HISS+SOC predicts that the (11-20) surface of Pb3CdS2Se2 (R-3m) (6.2 Å film) (remark: doubtful: it includes the strain energy of another functional's geometry) has a surface formation energy of 0.38 J/m².
r2SCAN predicts that the (010) surface of YZrSe3 (P21/m) (3.8 Å film) has a surface formation energy of 0.42 J/m².
HSE06 gives the (110) surface of Fe4IrAl5 (P4/mmm) (6.1 Å film) (remark: doubtful: it includes the strain energy of another functional's geometry) a surface formation energy of 1.28 J/m².
r2SCAN+rVV10 predicts that the (110) surface of VN (I4_1md) (4.7 Å film) has a surface formation energy of 3.66 J/m².
PBEsol predicts that the (110) surface of InSn2Te4 (I-42d) (3.7 Å film) has a surface formation energy of 0.31 J/m².
HISS predicts that the (11-20) surface of Ta3AsP2 (P-6m2) (5.0 Å film) (remark: doubtful: it includes the strain energy of another functional's geometry) has a surface formation energy of 2.49 J/m².
r2SCAN gives the (100) surface of IrAl3 (Pnma) (10.6 Å film) (remark: doubtful) a surface formation energy of 1.91 J/m².
HSE06 predicts that the (11-20) surface of Cs3RbK2Sb2 (P3m1) (12.3 Å film) (remark: doubtful: it includes the strain energy of another functional's geometry) has a surface formation energy of 0.21 J/m².
BEEF-vdW gives the (100) surface of ZrTa2N (P4/nmm) (8.2 Å film) (remark: doubtful: it includes the strain energy of another functional's geometry) a surface formation energy of 2.60 J/m².
PET-MAD-S 1.6 (machine-learned potential) gives the (001) surface of La2HfZrPt2 (Ibam) (7.0 Å film) a surface formation energy of 1.36 J/m².
PBEsol predicts that the (100) surface of MgAc2O4 (I4/mmm) (5.9 Å film) has a surface formation energy of 1.31 J/m².
HSE12s predicts that the (10-10) surface of MnAl5 (P-62m) (4.0 Å film) (remark: doubtful: it includes the strain energy of another functional's geometry) has a surface formation energy of 0.03 J/m².
SevenNet-0 (machine-learned potential) gives the (010) surface of YInSe3 (P2_1/m) (4.1 Å film) a surface formation energy of 0.28 J/m².
EAM (force field) predicts that the (100) surface of Co3Pt2Ni4 (C2/m) (11.4 Å film) has a surface formation energy of 2.60 J/m².
PBEsol predicts that the (001) surface of Al2Ge2O7 (C2/c) (13.7 Å film) has a surface formation energy of 1.21 J/m².
r2SCAN predicts that the (001) surface of RuRh2Pt6 (C2/m) (7.8 Å film) has a surface formation energy of 2.48 J/m².
PET-OMat-S (machine-learned potential) predicts that the (100) surface of CaNi2Ga2 (P4/nmm) (8.2 Å film) has a surface formation energy of 1.04 J/m².
TM gives the (100) surface of Ti2NbZn (I4/mmm) (3.9 Å film) (remark: doubtful: it includes the strain energy of another functional's geometry) a surface formation energy of 2.15 J/m².
LDA gives the (11-20) surface of RuIr3 (R-3m) (5.4 Å film) (remark: doubtful: it includes the strain energy of another functional's geometry) a surface formation energy of 3.97 J/m².
SevenNet-l3i5 (machine-learned potential) gives the (001) surface of Pb2RuBiO6 (P2_1/c) (8.3 Å film) (remark: not the ground state) a surface formation energy of 0.43 J/m².
r2SCAN+D3(BJ)-ATM gives the (11-20) surface of Na2SrO2 (P-3m1) (11.2 Å film) a surface formation energy of 1.08 J/m².
HSE06 predicts that the (100) surface of CaFeCoC2 (I-4m2) (10.2 Å film) (remark: doubtful: it includes the strain energy of another functional's geometry) has a surface formation energy of 2.10 J/m².
N12 predicts that the (11-20) surface of NbCu2 (P6/mmm) (10.6 Å film) (remark: doubtful: it includes the strain energy of another functional's geometry) has a surface formation energy of 2.30 J/m².
MS-PBEl gives the (101) surface of Mg2Pd (I4/mcm) (6.3 Å film) (remark: doubtful: it includes the strain energy of another functional's geometry) a surface formation energy of 1.09 J/m².
mBEEF predicts that the (110) surface of AgCuAl3 (I4mm) (4.0 Å film) (remark: doubtful: it includes the strain energy of another functional's geometry) has a surface formation energy of 1.18 J/m².
r2SCAN+SOC gives the (010) surface of Y2RhSn (P2_1/m) (5.8 Å film) (remark: doubtful: it includes the strain energy of another functional's geometry) a surface formation energy of 1.24 J/m².
HSE06 predicts that the (110) surface of CaLaS2 (P4/mmm) (8.6 Å film) (remark: doubtful: it includes the strain energy of another functional's geometry) has a surface formation energy of 0.53 J/m².
EAM (force field) gives the (10-11) surface of Zr6Fe7 (R-3m) (8.5 Å film) a surface formation energy of 2.58 J/m².
r2SCAN predicts that the (100) surface of Mg2HgZn2Te5 (Imm2) (8.9 Å film) has a surface formation energy of 0.29 J/m².
HSE06 predicts that the (11-20) surface of Pt2Sn3 (R-3c) (10.2 Å film) (remark: doubtful: it includes the strain energy of another functional's geometry) has a surface formation energy of 1.00 J/m².
r2SCAN predicts that the (0001) surface of Ag3In (P6_3/mmc) (9.5 Å film) has a surface formation energy of 0.77 J/m².
PBEsol predicts that the (100) surface of Ba2InO3Cl (P4/nmm) (4.2 Å film) has a surface formation energy of 0.65 J/m².